We ran HISS on neutral antisite Pt on the Ga sublattice (Pt(Ga)) (site 2 of 3) in Ca₂PtZn₃Ga₄ (space group #115) (calculated in a cell of 30 atoms) and found that its density of states within about 0.4 eV of the Fermi level is 0.346 states/eV per atom.